According to PBE, CaMnGa3 (P4/mmm) has a lattice constant a of 6.532 angstrom and a c of 6.608 angstrom.

According to PBE, alpha-gallium nitride has a lattice constant a of 3.219 angstrom, a c of 5.244 angstrom, a mass per unit volume of 5.909 g/cm3, a mean nearest-neighbour distance of 1.968 angstrom, a shortest Ga nearest-neighbour distance of 1.968 angstrom and a longest center-to-vertex distance in the Ga coordination polyhedron of 1.976 angstrom. Experimentally, it has a = 3.18, c = 5.17 Å (hexagonal, 300 K) and a density of 6.1 g/cm³ (wurtzite, 300 K).

According to PBEsol, ZrVTe$_{8}$ (P422) (under uniaxial strain of -0.5% in the [110] direction) has a lattice constant a of 6.419 angstrom, a c of 6.899 angstrom, a mass per unit volume of 6.793 g/cm3, a mean nearest-neighbour distance of 2.826 angstrom, a shortest Te nearest-neighbour distance of 2.814 angstrom and a longest center-to-vertex distance in the Te coordination polyhedron of 2.936 angstrom.

According to PBE, Y6MnCoSn (Immm) has a lattice constant a of 9.499 angstrom, a b-axis lattice constant of 9.574 angstrom and a c of 10.18 angstrom.

According to PBEsol, GaScO$_{3}$ (R-3) has a lattice constant a of 5.165 angstrom, a c of 13.82 angstrom, a mass per unit volume of 5.076 g/cm3, a mean nearest-neighbour distance of 1.969 angstrom, a shortest Ga nearest-neighbour distance of 1.951 angstrom and a longest center-to-vertex distance in the Ga coordination polyhedron of 2.083 angstrom.

At the PBE level, SrHfO3 (Cmcm) (-1% uniaxial strain along [100]) shows a lattice constant a of 8.097 angstrom, a b-axis lattice constant of 8.283 angstrom, a c of 8.238 angstrom, a mass per unit volume of 7.552 g/cm3, a mean nearest-neighbour distance of 2.189 angstrom and a shortest O nearest-neighbour distance of 2.074 angstrom. When unstrained SrHfO3 (orthorhombic perovskite, Pnma) is measured, the density is 7.6 g/cm³.

At the PBE level, InGaS3 (R-3) (-0.75% uniaxial strain along [0001]) shows a lattice constant a of 6.434 angstrom, a c of 17.31 angstrom, a mass per unit volume of 4.507 g/cm3, a mean nearest-neighbour distance of 2.470 angstrom, a shortest S nearest-neighbour distance of 2.446 angstrom and a longest center-to-vertex distance in the S coordination polyhedron of 2.755 angstrom.

At the PBEsol level, Hf2Zr5CN6 (Cm) shows a lattice constant a of 14.05 angstrom, a b-axis lattice constant of 3.218 angstrom, a c of 7.891 angstrom, a mass per unit volume of 9.129 g/cm3, a mean nearest-neighbour distance of 2.249 angstrom and a conventional-cell β of 112.0 °.